With r2SCAN, we obtain for the Σ5 (740)/(810)[001] asymmetric tilt grain boundary in diamond-cubic Si (remark: not checked against measurements) a separation energy per unit area with respect to the crystal's relaxed free surfaces of 2.82 J m-2 and a bulk cleavage energy on the grain boundary planes of 3.26 J m-2.